Simulation summary

crystal & system & method & ²⁷Al quadrupolar coupling constant [MHz] & N↑ − N↓ in the atom's Voronoi cell [electrons] \\
\hline
AlN & defect pair of carbon replacing nitrogen and gallium replacing aluminum, charge 0, spin 1/2, about C1 symmetry, nucleus: Al with 3 N at 1.87 to 1.92 Å and 1 C at 1.95 Å, 1.95 Å from the atom with the most spin & r2SCAN on HSE06 geometries & 4.08 & 0.024 \\